Simulation summary

## α-cristobalite SiO2(101) with 4.9 Si-H per nm², etch step (*O)3SiH + HF(g) → (*O)3SiF + H2(g) (HF replacing H), lateral cell size: 1.63 nm²
transition-state theory on HSE06-D3(BJ)//r2SCAN+rVV10 results
remark: r2SCAN+rVV10 missed its lab check on barriers
log₁₀ of the barrier-crossing rate (s⁻¹ per free site) from the gas phase at 25 °C and 1 Torr: -18.9
log₁₀ of the barrier-crossing rate (s⁻¹ per free site) from the gas phase at 250 °C and 1 Torr: -9.5
log₁₀ of the barrier-crossing rate (s⁻¹ per free site) from the gas phase at 600 °C and 1 Torr: -4.4
base-10 logarithm of the first-order rate constant in s⁻¹ for reaction of the adsorbed reactant at 25 °C: -13.3
base-10 logarithm of the first-order rate constant in s⁻¹ for reaction of the adsorbed reactant at 250 °C: -2.4

## otherwise hydrogen-terminated Si(110) surface, reaction SiHCl3(g) → SiHCl2* + Cl* (dissociative adsorption) at two top atoms that surface each other across a trough (bare Si and bare Si), 1.25 nm² simulation cell
transition-state theory on rev-vdW-DF2//r2SCAN+rVV10 results
remark: r2SCAN+rVV10 missed its lab check on barriers
log10 r (r in s⁻¹ per free site), from the gas phase at 1 Torr and 400 °C: 2.0
log10 r (r in s⁻¹ per free site), from the gas phase at 1 Torr and 600 °C: 1.9
log10 r (r in s⁻¹ per free site), from the gas phase at 1 Torr and 800 °C: 1.9
log10 r (r in s⁻¹ per free site), from the gas phase at 1 Torr and 1000 °C: 1.9
log₁₀ of the first-order rate constant for reaction from the adsorbed state, in s⁻¹, at 400 °C: 11.0
log₁₀ of the first-order rate constant for reaction from the adsorbed state, in s⁻¹, at 600 °C: 11.2